Within DD-r2SCAN + one-dimensional multiphonon theory with HSE06 coupling, the Cu_Hf defect in m-hafnium(IV) oxide (spin state with total moment 1 μB for defect charge 0 and 2 μB for defect charge -1, metastable form of the defect at charge 0) (remark: the same atoms are lower as another defect; may be a broken-symmetry spin state; the spin is unsure; the host also self-traps holes; from an extrapolated curve; other routes probably dominate; such values missed their lab check badly, and real capture can be far faster) is found to have a hole trapping cross-section at 300 K, direct multiphonon mechanism, trap charge -1 before capture of 2.9e-15 cm².